Simulation summary

Q: What does PBEsol give for a neutral Nb vacancy (V_Nb) in MgNb2O4 (Pbcn, orthorhombic)?
A: The total magnetic moment change ΔM upon vacancy formation is 1.21 μ_B.

Q: What does r2SCAN give for BiPtTe (Pca21, orthorhombic)?
A: The elastic shear modulus is 37 GPa and the Young's modulus (Y) is 98 GPa.

Task: estimate the r2SCAN result for TiV4W8Hg2 (P21/m, monoclinic).
Answer: formation energy -0.08 eV atom⁻¹

Q: What does r2SCAN give for ZnBe4O5 (I-4)?
A: The atomic volume is 7.7 Å3/atom.

Task: estimate the DD-r2SCANH with spin-orbit coupling result for Zr8O15 (Pmm2, orthorhombic).
Answer: computed bandgap 1.59 eV

Task: estimate the r2SCAN result for the (10-2) surface of CuAl3PN5 (P21).
Answer: surface energy γ 1.92 J/m^2

Q: What does r2SCAN give for Nd2ScSi2 (P4/mbm, tetragonal) (remark: 4f moments left out)?
A: The maximum local moment m_max is 0.15 μ_B, the μ_0M_s is 0.04 T, the magnitude of the spin polarisation P at the Fermi energy is 12 % and the energetic preference for ferromagnetism over the lowest-lying alternative ordering is 5 meV per magnetic atom.

Task: estimate the r2SCAN+rVV10 result for KBa7Sb3Te3 (R3, rhombohedral).
Answer: net spin moment 0.00 Bohr magnetons per atom

Task: estimate the r2SCAN result for the (10-1) surface of NaSr3SbO6 (C2, monoclinic) (remark: perhaps lowered by a distortion).
Answer: surface energy γ 0.69 J/m^2

Q: What does DD-r2SCANH give for MgBeSi2C3 (P63/mmc, hexagonal)?
A: The excess of the smallest direct bandgap over the fundamental bandgap at the DD-r2SCANH level is 1.41 eV.

Task: estimate the r2SCAN result for BaSrZrNbO6 (R-3, rhombohedral).
Answer: bulk modulus B 120 GPa

Q: What does r2SCAN+rVV10 give for PdS2 (C2/c, monoclinic)?
A: The density is 5.27 g/cm³, the formation energy with respect to competing phases is 23 meV per atom and the energy of cohesion is 3.85 eV atom⁻¹.
Experimentally, PdS2 (Pbca) has a density of 4.75 g/cm³.

Task: estimate the r2SCAN result for the (010) surface of Sr3Ru2O7 (Ccce, orthorhombic).
Answer: surface energy γ 0.70 J/m^2

Q: What does r2SCAN+rVV10 give for the (0001) surface of La6PdI8 (R-3, rhombohedral)?
A: The work function is 3.83 eV.

Task: estimate the PBEsol result for TiVB3 (Cmcm, orthorhombic).
Answer: net spin moment 0.00 Bohr magnetons per atom

Q: What does r2SCAN+rVV10 give for Ho2SeS2 (C2/c, monoclinic)?
A: The density is 6.13 g/cm³ and the formation energy with respect to competing phases is 36 meV per atom.

Q: What does PBEsol give for Rb3Lu2Sc7Te12 (C2/m, monoclinic)?
A: The bulk modulus B is 43 GPa.

Task: estimate the r2SCAN result for ZrVC2 (P63/mmc, hexagonal).
Answer: density 6.34 g/cm³, formation energy with respect to competing phases 172 meV per atom, energy of cohesion 7.03 eV atom⁻¹ and Fermi-level density of states 0.33 per eV per atom

Task: estimate the r2SCAN+U+rVV10, without spin-orbit coupling, over all directions result for CaMg7Ni2O10 (C2/m, monoclinic).
Answer: CBM effective mass 2.77 m_e

Q: What does r2SCAN give for the (11-20) surface of Be6TeS5 (P3m1, trigonal)?
A: The surface energy γ is 0.34 J/m^2.

Q: What does revTPSS give for Rh2NbAl (I4/mmm, tetragonal)?
A: The computed bandgap is 0.00 eV.

Task: estimate the r2SCAN result for the (010) surface of Mg2SnSiN4 (Pc, monoclinic).
Answer: surface energy γ 1.96 J/m^2

Q: What does r2SCAN give for BiScSiO5 (P21/c, monoclinic)?
A: The net spin moment is 0.00 Bohr magnetons per atom.

Q: What does r2SCAN give for PdSnTe (P213, cubic)?
A: The density is 8.26 g/cm³, the formation energy with respect to competing phases is 30 meV per atom, the energy of cohesion is 3.63 eV atom⁻¹ and the Fermi-level density of states is 0.25 per eV per atom.